Simulation summary

Crystal & Method & Conduction band lineup (In$_{0.375}$Al$_{0.625}$As measured from GaAs$_{0.0625}$Sb$_{0.9375}$) [eV] & Valence band lineup (GaAs$_{0.0625}$Sb$_{0.9375}$ measured from In$_{0.375}$Al$_{0.625}$As) [eV] & Calculated band gap of GaAs$_{0.0625}$Sb$_{0.9375}$ [eV] & Calculated band gap of In$_{0.375}$Al$_{0.625}$As [eV] \\
\hline
junction between GaAs$_{1-x}$Sb$_{x}$ (x = 0.9375) and In$_{x}$Al$_{1-x}$As (x = 0.375) grown on InP(001) & HSE06 + SOC & -0.190 & 1.11 & 0.688 & 1.61 \\